hybrid DFT (HSE06) gives a thin (100)-oriented layer of Pt2AgZn2 (approximately 7 Å thick, indexed in the ordered unit cell, with Ni on the outermost Pt sites) a theoretical band gap of 0.00 eV.
hybrid DFT (HSE06) predicts that Cd2SnO4 (space group Pbam, No. 55) has a theoretical widest gap near the Fermi level of 2.068 eV and a theoretical gap between filled and empty levels of 2.068 eV.